DFT results

LAK run on NiAs-type rhodium monotelluride, r2SCAN lattice parameters and atomic positions finished: ρλ along the a axis at constant λ = 12.9 ×10⁻¹⁶ Ω m², ρ₀λ product along c (constant mean free path approximation) = 7.75 ×10⁻¹⁶ Ω m², ρ×λ figure of merit (constant mean free path, from the isotropic average of the conductivity tensor) = 10.6 ×10⁻¹⁶ Ω m²
LAK run on TiNiSi-type LaPtSn (Pnma), r²SCAN meta-GGA geometry, axes labelled c, a, b from longest to shortest finished: ρλ along the a axis at constant λ = 31.4 ×10⁻¹⁶ Ω m², resistivity–mean free path product for transport along b, constant-λ approximation = 13.1 ×10⁻¹⁶ Ω m², ρ₀λ product along c (constant mean free path approximation) = 29.2 ×10⁻¹⁶ Ω m², ρ×λ figure of merit (constant mean free path, from the isotropic average of the conductivity tensor) = 21.1 ×10⁻¹⁶ Ω m²
HSE06 run on 211 MAX phase vanadium aluminum carbide, r2SCAN lattice parameters and atomic positions finished: ρλ along the a axis at constant λ = 8.70 ×10⁻¹⁶ Ω m², ρ₀λ product along c (constant mean free path approximation) = 32.1 ×10⁻¹⁶ Ω m², ρ×λ figure of merit (constant mean free path, from the isotropic average of the conductivity tensor) = 11.5 ×10⁻¹⁶ Ω m²
PBEsol run on La-Pt-Ga compound LaPtGa (Pnma), r²SCAN meta-GGA geometry, axes labelled c, a, b from longest to shortest finished: ρλ along the a axis at constant λ = 22.2 ×10⁻¹⁶ Ω m², resistivity–mean free path product for transport along b, constant-λ approximation = 18.9 ×10⁻¹⁶ Ω m², ρ₀λ product along c (constant mean free path approximation) = 26.8 ×10⁻¹⁶ Ω m², ρ×λ figure of merit (constant mean free path, from the isotropic average of the conductivity tensor) = 22.2 ×10⁻¹⁶ Ω m²
r2SCAN run on nickel palladium telluride (NiPd₂Te₂) (Ibam), r2SCAN-relaxed structure, c < a < b finished: ρλ along the a axis at constant λ = 17.7 ×10⁻¹⁶ Ω m², resistivity–mean free path product for transport along b, constant-λ approximation = 16.1 ×10⁻¹⁶ Ω m², ρ₀λ product along c (constant mean free path approximation) = 18.2 ×10⁻¹⁶ Ω m², ρ×λ figure of merit (constant mean free path, from the isotropic average of the conductivity tensor) = 17.3 ×10⁻¹⁶ Ω m²
LAK run on lanthanum nickel silicide (LaNiSi) (I4₁md), r2SCAN lattice parameters and atomic positions finished: ρλ along the a axis at constant λ = 17.3 ×10⁻¹⁶ Ω m², ρ₀λ product along c (constant mean free path approximation) = 31.4 ×10⁻¹⁶ Ω m², ρ×λ figure of merit (constant mean free path, from the isotropic average of the conductivity tensor) = 20.4 ×10⁻¹⁶ Ω m²
HSE06 run on β′-AgZn (Pm-3m) (remark: not checked against measurements) finished: ρ₀λ product (constant mean free path approximation) = 8.18 ×10⁻¹⁶ Ω m²
HSE06 run on Pb (Fm-3m), r2SCAN structure finished: ρ₀λ product (constant mean free path approximation) = 8.16 ×10⁻¹⁶ Ω m²
LAK run on ScRe2 (P63/mmc), r2SCAN structure finished: ρλ along the a axis at constant λ = 15.1 ×10⁻¹⁶ Ω m², ρ₀λ product along c (constant mean free path approximation) = 10.3 ×10⁻¹⁶ Ω m², ρ×λ figure of merit (constant mean free path, from the isotropic average of the conductivity tensor) = 13.1 ×10⁻¹⁶ Ω m²
LAK run on Pd-Ga compound PdGa₅ (I4/mcm), r2SCAN lattice parameters and atomic positions finished: ρλ along the a axis at constant λ = 34.2 ×10⁻¹⁶ Ω m², ρ₀λ product along c (constant mean free path approximation) = 11.4 ×10⁻¹⁶ Ω m², ρ×λ figure of merit (constant mean free path, from the isotropic average of the conductivity tensor) = 20.5 ×10⁻¹⁶ Ω m²
PBEsol run on LuRh3C (Pm-3m), r2SCAN structure finished: ρ₀λ product (constant mean free path approximation) = 105 ×10⁻¹⁶ Ω m²
HSE06 run on Pd-Tl compound Pd₁₃Tl₉ (P-3m1), r2SCAN lattice parameters and atomic positions finished: ρλ along the a axis at constant λ = 26.8 ×10⁻¹⁶ Ω m², ρ₀λ product along c (constant mean free path approximation) = 24.9 ×10⁻¹⁶ Ω m², ρ×λ figure of merit (constant mean free path, from the isotropic average of the conductivity tensor) = 26.1 ×10⁻¹⁶ Ω m²
LAK run on nickel palladium germanide (NiPdGe) (P4/nmm), r2SCAN lattice parameters and atomic positions finished: ρλ along the a axis at constant λ = 25.6 ×10⁻¹⁶ Ω m², ρ₀λ product along c (constant mean free path approximation) = 30.1 ×10⁻¹⁶ Ω m², ρ×λ figure of merit (constant mean free path, from the isotropic average of the conductivity tensor) = 26.9 ×10⁻¹⁶ Ω m²
HSE06 run on Nb-Pd compound NbPd₂ (Immm), r2SCAN-optimized geometry with lattice parameters a < b < c finished: ρλ along the a axis at constant λ = 6.37 ×10⁻¹⁶ Ω m², resistivity–mean free path product for transport along b, constant-λ approximation = 8.30 ×10⁻¹⁶ Ω m², ρ₀λ product along c (constant mean free path approximation) = 15.4 ×10⁻¹⁶ Ω m², ρ×λ figure of merit (constant mean free path, from the isotropic average of the conductivity tensor) = 8.76 ×10⁻¹⁶ Ω m²
r2SCAN run on NbCoSi (Pnma), r2SCAN structure, axes b < a < c finished: ρλ along the a axis at constant λ = 65.2 ×10⁻¹⁶ Ω m², resistivity–mean free path product for transport along b, constant-λ approximation = 35.5 ×10⁻¹⁶ Ω m², ρ₀λ product along c (constant mean free path approximation) = 45.3 ×10⁻¹⁶ Ω m², ρ×λ figure of merit (constant mean free path, from the isotropic average of the conductivity tensor) = 45.7 ×10⁻¹⁶ Ω m²
r2SCAN + SOC run on ThCr2Si2-type LaIr₂Si₂, r2SCAN lattice parameters and atomic positions finished: ρλ along the a axis at constant λ = 27.5 ×10⁻¹⁶ Ω m², ρ₀λ product along c (constant mean free path approximation) = 11.9 ×10⁻¹⁶ Ω m², ρ×λ figure of merit (constant mean free path, from the isotropic average of the conductivity tensor) = 19.2 ×10⁻¹⁶ Ω m²
r2SCAN run on WAl4 (Cm), r2SCAN structure, axes c < a < b finished: ρ×λ figure of merit (constant mean free path, from the isotropic average of the conductivity tensor) = 34.3 ×10⁻¹⁶ Ω m²
r2SCAN run on rubidium copper sulfide (RbCu₄S₃) (P4/mmm), r2SCAN lattice parameters and atomic positions finished: ρλ along the a axis at constant λ = 21.8 ×10⁻¹⁶ Ω m², ρ₀λ product along c (constant mean free path approximation) = 115 ×10⁻¹⁶ Ω m², ρ×λ figure of merit (constant mean free path, from the isotropic average of the conductivity tensor) = 29.9 ×10⁻¹⁶ Ω m²
r2SCAN + SOC run on Li-Pd-Tl compound LiPd₂Tl (I4/mmm), r2SCAN lattice parameters and atomic positions finished: ρλ along the a axis at constant λ = 17.9 ×10⁻¹⁶ Ω m², ρ₀λ product along c (constant mean free path approximation) = 7.79 ×10⁻¹⁶ Ω m², ρ×λ figure of merit (constant mean free path, from the isotropic average of the conductivity tensor) = 12.5 ×10⁻¹⁶ Ω m²
LAK run on B2 RhBe, r2SCAN lattice parameters and atomic positions finished: ρ₀λ product (constant mean free path approximation) = 5.64 ×10⁻¹⁶ Ω m²
LAK run on Sr-Au-Al compound SrAu₂Al₂ (P4/nmm), r2SCAN lattice parameters and atomic positions finished: ρλ along the a axis at constant λ = 10.9 ×10⁻¹⁶ Ω m², ρ₀λ product along c (constant mean free path approximation) = 32.4 ×10⁻¹⁶ Ω m², ρ×λ figure of merit (constant mean free path, from the isotropic average of the conductivity tensor) = 14.0 ×10⁻¹⁶ Ω m²
r2SCAN run on Mo-Pt compound MoPt (Pmma) (remark: not checked against measurements) finished: ρλ along the a axis at constant λ = 8.64 ×10⁻¹⁶ Ω m², resistivity–mean free path product for transport along b, constant-λ approximation = 7.44 ×10⁻¹⁶ Ω m², ρ₀λ product along c (constant mean free path approximation) = 18.8 ×10⁻¹⁶ Ω m², orientation-averaged ρ₀λ figure of merit in the constant-mean-free-path approximation = 9.89 ×10⁻¹⁶ Ω m²
PBEsol run on ullmannite-type PdSbS (P2₁3), r2SCAN lattice parameters and atomic positions finished: ρ₀λ product (constant mean free path approximation) = 30.0 ×10⁻¹⁶ Ω m²
LAK run on zirconium aluminum carbide (Zr₃Al₃C₅) (P6₃/mmc), r2SCAN lattice parameters and atomic positions finished: ρλ along the a axis at constant λ = 22.5 ×10⁻¹⁶ Ω m², ρ₀λ product along c (constant mean free path approximation) = 1560 ×10⁻¹⁶ Ω m², ρ×λ figure of merit (constant mean free path, from the isotropic average of the conductivity tensor) = 33.5 ×10⁻¹⁶ Ω m²